DFT results

When MgAu8Al2 [P-1] is calculated with DFT-r2SCAN, the lattice constant a is 4.859 Å, the b-axis lattice constant is 6.027 Å and the length of lattice vector c is 7.443 Å.

When Bi substituting for Te (site 4 of 4) in HgZn7S4Te4 [P3m1] (1 in 12) is calculated with DFT-r2SCAN, the lattice constant a is 4.090 Å, the length of lattice vector c is 27.29 Å, the ⟨d_NN⟩ (dopant site, 4-fold coordination) is 2.615 Å and the relative variation of the volume per atom is 0.074 %.

We ran DFT-r2SCAN on Si3Ge2Sn [Cm, No. 8] and found that its lattice constant a is 17.57 Å, its b-axis lattice constant is 4.023 Å and its length of lattice vector c is 8.059 Å.

When Sc6SbAs3S2 [P-1, No. 2] is calculated with DFT-r2SCAN, the lattice constant a is 3.864 Å, the b-axis lattice constant is 7.752 Å and the length of lattice vector c is 8.630 Å.